Within r²SCAN, the (0001) surface of metallic silver in R3̄m (slab thickness = 14.6 Å) is found to have a density of electronic states g(E) within roughly 0.2 eV on either side of the Fermi level of 0.287 states/eV per atom.
The neutral point defect V_As (7-fold site) in zirconium diarsenide in Pnma (24-atom cell, As-rich growth conditions) was studied in LDA, where its formation energy equals 2.67 eV.
Within AM05, the point defect Fe_Ti in rhombohedral barium titanium oxide (1 out of 7) (remark: doubtful: it includes the strain energy of another functional's geometry) is found to have a substitution energy E_sub of 6.74 eV.
Within HSE03, N-melilite La₂Si₃N₄O₃ is found to have a calculated lowest direct bandgap of 4.491 eV.
Within PBEsol, the (010) surface of double perovskite TaLa₂LiO₆ (slab thickness = 5.8 Å) is found to have an ionization potential (IP) of 5.19 eV.
Within r²SCAN, the (001) surface of Nb in Im-3m (21.5 Å film) is found to have a calculated energy band gap of 0.00 eV. Measurements on bulk Nb (Im-3m) find a band gap of 0 eV (a metal, no gap).
Within r²SCAN, the (001) surface of Ni₃Ta in Pmmn (slab thickness = 9.0 Å) is found to have an average nearest-neighbour interatomic distance of 2.469 Å, a height difference between the highest and lowest nuclei in the film of 7.264 Å and a closest atom–atom distance of 2.445 Å.
Within PBE, CdBa₂As₂ in Cmc2₁ is found to have a calculated energy band gap of 0.51 eV.
The point defect Pb_Ti in a sheet of titanous chloride (1 out of 8) was studied in PBE, where its lattice parameter a equals 6.294 Å, its vertical height h between the lowest and highest atoms equals 2.946 Å, its doped-site bond distance d_avg, averaged over the 6 nearest neighbours equals 2.838 Å and its relative change in area per atom equals 6.820 %.
The (11-20) surface of MgCd4Se5 in R3m (4.4 Å film) was studied in r2SCAN+D3(BJ), where its E_vac − E_CBM equals 3.69 eV.
Within SevenNet-0 (machine-learned potential), InScSi₂O₇ in C2 is found to have an E_f of -2.74 eV/atom.
The (112̄0) surface of PdTeSe in P3m1 (slab thickness = 9.8 Å) was studied in PBEsol, where its γ_surf equals 0.76 J m⁻².